First-principles data

r2SCAN meta-GGA predicts that BaC2O4 (barium oxalate) (space group No. 2) has a mean Bader basin volume (Ba) of 24.7 Å³, a mean Bader basin volume (C) of 5.2 Å³ and a mean Bader basin volume (O) of 16.3 Å³.